{"compound": "Mn4GeC2As", "space_group": "P-6m2, no. 187", "method": "PBEsol", "atomic volume [Å³ per atom]": 11}
{"compound": "NbWAl10", "space_group": "P312", "method": "PBEsol", "atomic volume [Å³ per atom]": 16}
{"compound": "TaTi3Si4C8", "space_group": "R3m, no. 160", "system": "at p = 6 GPa", "method": "PET-OMAD-S (machine-learned potential)", "atomic volume [Å³ per atom]": 11}
{"compound": "InGaMgO4", "space_group": "R3m, no. 160", "method": "optB88-vdW", "atomic volume [Å³ per atom]": 12}